Computed values

crystal  space group  method  compression modulus [GPa]
AuRu11O48  P1  r²SCAN+rVV10  16
cubic CsAuCl3  -  r2SCAN  43